Within rev-vdW-DF2, the reaction SiH4* → SiH3* + H* on Si-terminated C54-TiSi2(111) precovered with 3.9 (Cp) per nm² (1.82 nm² surface supercell) (remark: the layer has a lower arrangement that the search missed; the saddle has no imaginary mode on a rigid slab; the barrier may be too low, as DFT didn't follow the whole path) is found to have a Si-H distance in the transition state (breaking bond) of 2.53 Å, a net Bader charge on the adsorbate in the transition state of -0.97 e and a zero-point correction to the forward barrier of -0.03 eV. Within rev-vdW-DF2, the splitting of surface-bound SiH3N(CH3)2 into surface-bound SiH2N(CH3)2 and H on the Co/Si-terminated (100) face of CoSi already carrying 3.4 CH2CHCH2 adsorbates per square nanometer (1.17 nm² surface supercell) (remark: the barrier may be too high, as the path starts above the reactants' lowest state; the layer rearranges into a higher form than its reference, and a lower one may exist) is found to have a Si-H distance in the transition state (breaking bond) of 2.25 Å, a magnitude of the transition state's imaginary frequency (rigid slab) of 404 cm-1, a net Bader charge on the adsorbate in the transition state of -0.12 e and a zero-point correction to the forward barrier of -0.01 eV. Within rev-vdW-DF2, Si3H8* dissociation to SiH3SiH2SiH2* + H* on the (111) face of Si-terminated CoSi2 carrying 1.8 PF3 per nm² (1.12 nm² surface supercell) is found to have a Si-H distance in the transition state (breaking bond) of 1.80 Å, a magnitude of the transition state's imaginary frequency (rigid slab) of 640 cm-1, a net Bader charge on the adsorbate in the transition state of -0.21 e and a zero-point correction to the forward barrier of -0.06 eV. Within rev-vdW-DF2, the reaction SiH3CH3* → SiH2CH3* + H* on Ni-terminated δ-Ni2Si(100) (axes b < a < c) precovered with 2.9 PF3 per nm² (1.05 nm² cell) (remark: the layer rearranges into a higher form than its reference, and a lower one may exist) is found to have a Si-H distance in the transition state (breaking bond) of 2.17 Å, a magnitude of the transition state's imaginary frequency (rigid slab) of 473 cm-1, a net Bader charge on the adsorbate in the transition state of 0.14 e and a zero-point correction to the forward barrier of -0.04 eV. Within rev-vdW-DF2, SiH4* dissociation into SiH3* and H* on Si-terminated TaSi2(10-12) with 9.2 preadsorbed Cl atoms per nm² (1.53 nm² surface supercell) (remark: the layer has a lower arrangement that the search missed; the surface itself rearranges; the layer rearranges into a higher form than its reference, and a lower one may exist; may include a further rebuilding of the surface; the layer is metastable) is found to have a Si-H distance in the transition state (breaking bond) of 2.03 Å, a magnitude of the transition state's imaginary frequency (rigid slab) of 173 cm-1, a net Bader charge on the adsorbate in the transition state of -0.73 e and a zero-point correction to the forward barrier of -0.04 eV.